Computed values

Within DFT (LDA), MgGeN2 (I-42d) is found to have a hole effective mass mh* harmonically averaged over directions of 0.557 m_e and a ΔE relative to Pna21 of 23.21 meV atom⁻¹.
Within DFT-PBE, trigonal TiO2 (P3_121) (remark: doubtful) is found to have a hole effective mass mh* harmonically averaged over directions of 1.695 m_e. Measurements on TiO2 (anatase, I41/amd) find a hole mass of 0.8 m_e.
Within DFT-PBEsol, rhombohedral Tl3AsO3 (R3m) (remark: doubtful) is found to have a hole effective mass mh* harmonically averaged over directions of 1.042 m_e.
Within DFT-PBEsol, rhombohedral KBiO2 (R-3m) (remark: doubtful) is found to have a hole effective mass mh* harmonically averaged over directions of 2.477 m_e.
tetragonal SnZnO2 (P4mm) was studied in rVV10 (remark: doubtful), where its hole effective mass mh* harmonically averaged over directions equals 1.298 m_e.
Within DFT-PBE, tetragonal Ba2TiPbO6 (P4/mmm) is found to have a hole effective mass mh* harmonically averaged over directions of 1.323 m_e.
Within DFT (LDA), rhombohedral ScAlSe2Te (R3m) is found to have a hole effective mass mh* harmonically averaged over directions of 0.383 m_e.
Within mBJ, orthorhombic ScPb2NbO6 (Pmm2) (-3% biaxial strain in (010), no Poisson relaxation) is found to have a hole effective mass mh* harmonically averaged over directions of 0.552 m_e.
A nanosheet of ordered Hf0.5Zr0.5Se2 (+1% equibiaxial in-plane strain) was studied in rSCAN, where its hole effective mass mh* harmonically averaged over directions equals 0.192 m_e.
A nanosheet of WSSe (+2% equibiaxial in-plane strain) was studied in DFT-PBE, where its hole effective mass mh* harmonically averaged over directions equals 2.054 m_e, its energy difference ΔE with respect to the unstrained lattice equals 11.62 meV atom⁻¹ and its mean in-plane 2D stress (positive = tensile) equals 2.968 N/m.
Within DFT-PBEsol, trigonal Hf2GeO6 (P-3m1) is found to have a hole effective mass mh* harmonically averaged over directions of 0.967 m_e.
Within vdW-DF, palmierite-type Sr3V2O8 (uniaxial strain ε = -1.2% along [0001]) (remark: doubtful) is found to have a hole effective mass mh* harmonically averaged over directions of 2.232 m_e.
Within DFT-PBEsol, InAlO3 (R3c) (+1% biaxial strain in the (0001) plane) (remark: doubtful) is found to have a hole effective mass mh* harmonically averaged over directions of 3.314 m_e.
tetragonal CdZnTiSe4 (I-4) (biaxial ε∥ = +1.5%, (001) plane) was studied in DFT-PBEsol, where its hole effective mass mh* harmonically averaged over directions equals 0.868 m_e, its energy difference ΔE with respect to the unstrained lattice equals 1.604 meV atom⁻¹ and its direction-averaged in-plane stress σip (positive for tension) equals 0.751 GPa.
Within LAK, tetragonal Sc2O2Te (I4/mmm) is found to have a hole effective mass mh* harmonically averaged over directions of 0.393 m_e.
Li2AgH3 (C2/m) was studied in DFT-PBE, where its hole effective mass mh* harmonically averaged over directions equals 0.146 m_e.
Within DFT-PBE, orthorhombic Y3TaO7 (Cmmm) is found to have a hole effective mass mh* harmonically averaged over directions of 1.528 m_e.
Within r2SCAN+D3(BJ), monoclinic SnPtS2Se2 (Pm) is found to have a hole effective mass mh* harmonically averaged over directions of 0.547 m_e.
Within DFT (r2SCAN), HfSiO4 (R-3m) (+1.5% biaxial strain in the (0001) plane, other dimensions held) (remark: doubtful) is found to have a hole effective mass mh* harmonically averaged over directions of 1.950 m_e.
Within DFT-PBE, cubic AlSb (F-43m) (fixed GaSb cell) is found to have a hole effective mass mh* harmonically averaged over directions of 0.167 m_e. In experiments on unstrained AlSb (zincblende, F-43m), the hole mass is 0.4 m_e (300 K).
Within DFT-PBEsol, sinoite (Si2N2O) is found to have a hole effective mass mh* harmonically averaged over directions of 2.381 m_e.
Within DFT (r2SCAN), Sr2HfZrO6 (Fm-3m) (remark: doubtful) is found to have a hole effective mass mh* harmonically averaged over directions of 1.301 m_e.
Within DFT-PBE, rhombohedral ordered ZnGa1.5Al0.5O4 (R-3m) (+1.5% biaxial strain in (0001), no Poisson relaxation) (remark: doubtful) is found to have a hole effective mass mh* harmonically averaged over directions of 1.469 m_e.
monoclinic RbSO2F (P2_1/m) (biaxial ε∥ = +2%, (001) plane) was studied in DFT (LDA) (remark: doubtful), where its hole effective mass mh* harmonically averaged over directions equals 4.221 m_e.